Calculated properties

formula, case, functional, In-As distance (bond to the leaving group) [Å]
"intermediate of the aqueous In(OH)2(H2O)-AsH2 + OH⁻ reaction (In–As cleavage, InAs cluster model)", "6 further explicit waters, etchant at 1 mol/L, hydrolysis; at this point: with the bond broken and no new group other than water on the metal", B3LYP-D4/C-PCM, 4.428
"reaction intermediate for aqueous wet-etch cleavage of the In-As bond in In(OH)2(H2O)-AsH2, a cluster representing InAs, by acid hydrolysis with H3O⁺", "6 further explicit waters, etchant at 1 mol/L, hydrolysis; at this point: with the bond whole and no new group other than water on the metal", B3LYP-D4/C-PCM, 2.764